GaInPSb (P3m1), neutral P vacancy (VP), 36-atom supercell, elemental reference states; DFT (PBEsol) (remark: doubtful: it includes the strain energy of another functional's geometry); defect formation energy: 0.73 eV
MoNbS2Se2 (P-6m2), neutral Nb vacancy (VNb), 24-atom supercell, elemental reference states; PBE+D3(BJ); defect formation energy: 5.92 eV